First-principles data

crystal & symmetry & theory & remark & mixing enthalpy with respect to Fm$\bar{3}$m Cs$_{2}$KIrBr$_{6}$ and Fm$\bar{3}$m Rb$_{2}$KIrBr$_{6}$ [meV/atom] \\
\hline
Br6 Cs1 Ir1 K1 Rb1 & F$\bar{4}$3m & PET-OMAD-S (machine-learned potential) & doubtful: the cell and its end members may not have kept one structure & 0.223 \\